Calculated properties

Crystal & Symmetry & Theory & Static dielectric constant \\
\hline
CaHgSi$_2$P$_4$ & I$\bar{4}$ & r²SCANh & 17 \\